First-principles data

## Ni4GeSi3 [Pm], +2% biaxial strain in the (001) plane
PBE results
density of electronic states g(E) within roughly 0.2 eV on either side of the Fermi level: 0.273 states/eV per atom
E_strained − E_unstrained: 8.526 meV per atom
average in-plane stress (tensile positive): 5.109 GPa